Task: estimate the r2SCAN+rVV10 result for atomic F adsorbed on GaAs(100)-(2×2), ending in As dimers with one H each (coverage 0.78 per nm²) (remark: not checked against measurements; a self-trapped state could be lower; the gap nearly closes, so it's sensitive to the cell and method).
Answer: adsorption energy (negative if bound) -3.12 eV and adsorption energy (against half a free F2 molecule) -2.26 eV

Task: estimate the r2SCAN+rVV10 result for SiH2(NMe2)2 adsorbed on hydroxylated monoclinic HfO2(-111), with 2.3 terminal OH and 2.3 bridging OH per nm² (coverage 0.76 per nm², intact) (remark: not checked against measurements; a bond of the surface opens).
Answer: adsorption energy (negative if bound) -1.52 eV

Task: estimate the r2SCAN+rVV10 result for atomic N adsorbed on hydroxylated β-Ga2O3(010), with 5.8 terminal OH and 5.8 bridging OH per nm² (coverage 0.73 per nm²) (remark: not checked against measurements; at best metastable, as a reacted form is lower in r2SCAN+rVV10; a bond of the surface opens).
Answer: adsorption energy (negative if bound) -1.18 eV and adsorption energy (against half a free N2 molecule) 3.61 eV

Task: estimate the RPA+rSE@PBEsol//r2SCAN+rVV10 result for HfCl4 adsorbed on α-cristobalite SiO2(101) with 4.9 F per nm² (coverage 0.61 per nm², intact) (remark: not checked against measurements).
Answer: adsorption energy (negative if bound) -0.42 eV

Task: estimate the rev-vdW-DF2//r2SCAN+rVV10 result for acetylacetone (enol) adsorbed on Si(100)-(2×1), with one Cl on each dimer atom (coverage 0.85 per nm², intact) (remark: not checked against measurements).
Answer: adsorption energy (negative if bound) -0.36 eV

Task: estimate the rev-vdW-DF2 result for MoOCl3 adsorbed on Si-terminated hexagonal MoSi2(10-11) (remark: this method missed its lab check; some starts fell apart, so it may be short-lived).
Answer: adsorption energy (negative if bound) -3.15 eV and formation energy (against Mo(s), HCl(g), H2O(g) and H2(g)) -3.57 eV

Task: estimate the RPBE result for NH3 adsorbed on Ir(111)-(2×2)-O with 0.25 ML O in fcc hollows (coverage 0.98 per nm², intact) (remark: not checked against measurements).
Answer: adsorption energy (negative if bound) -0.97 eV

Q: What does ωB97M-V//r2SCAN+rVV10 give for RuCp2 adsorbed on GaN(0001), with NH2 on three in four of the top Ga atoms and NH3 on the rest (coverage 0.95 per nm², intact) (remark: not checked against measurements; the slab has an unscreened polarization field)?
A: The adsorption energy (negative if bound) is -0.59 eV.

Task: estimate the vdW-DF2 result for CO2 adsorbed on Ru(0001), with a quarter layer of O in hcp hollows (2×2) (coverage 0.99 per nm², intact) (remark: not checked against measurements).
Answer: adsorption energy (negative if bound) -0.27 eV

Task: estimate the rev-vdW-DF2//r2SCAN+rVV10 result for ZrCp(NMe2)3 adsorbed on bare α-Al2O3(0001) (coverage 0.73 per nm², intact) (remark: not checked against measurements; partly dissociated, with a bond stretched by over 18%; at best metastable, as a reacted form is lower in r2SCAN+rVV10).
Answer: adsorption energy (negative if bound) -3.78 eV

Task: estimate the optB88-vdW//rev-vdW-DF2 result for AlH(CH3)Cl adsorbed on CoAl(110) exposing both Al and Co atoms (remark: the same calculation in rev-vdW-DF2 missed its lab check; some starts fell apart, so it may be short-lived).
Answer: adsorption energy (negative if bound) -2.65 eV and formation energy (against Al(s), CH4(g), HCl(g) and H2(g)) -2.89 eV

Task: estimate the RPBE//rev-vdW-DF2 result for Ni(EtCp)2 adsorbed on Al/Ni-terminated NiAl(110) precovered with 12.2 Al per nm² (1.64 nm² cell) (remark: the same calculation in rev-vdW-DF2 missed its lab check on clean surfaces).
Answer: adsorption energy (negative if bound) -0.10 eV

Task: estimate the optB88-vdW//rev-vdW-DF2 result for MoO2Cl2 adsorbed on Mo(110) precovered with 5.3 H per nm² (1.12 nm² cell) (remark: the same calculation in rev-vdW-DF2 missed its lab check on clean surfaces; it may split as it lands).
Answer: adsorption energy (negative if bound) -4.89 eV and change in adsorption energy from the clean surface (positive if weaker) 0.05 eV

Task: estimate the HSE06-D3//r2SCAN+rVV10 result for iPrOH adsorbed on amorphous InGaZnO4 with 6.9 OH per nm² (coverage 0.86 per nm², intact) (remark: not checked against measurements; one small patch, and a learned potential made the glass; the surface is metastable, as it has a lower form).
Answer: adsorption energy (negative if bound) -1.03 eV

Task: estimate the HSE06-D3//r2SCAN+rVV10 result for Hf(OMe)4 adsorbed on amorphous Si3N4 with 4.3 NH2 and 4.3 NH per nm² (coverage 0.86 per nm², intact) (remark: not checked against measurements; one small patch, and a learned potential made the glass; counts from the monomer, though the vapour can be largely dimers; the surface is metastable, as it has a lower form).
Answer: adsorption energy (negative if bound) -2.27 eV

Q: What does rev-vdW-DF2 give for the CF4/NiSi(010) adsorption system, bare substrate, Pnma axes with b < a and b < c (coverage 0.89 per nm², intact) (remark: not checked against measurements; the thin slab distorts; the surface is metastable, as it has a lower form)?
A: The adsorption energy (negative if bound) is -0.14 eV.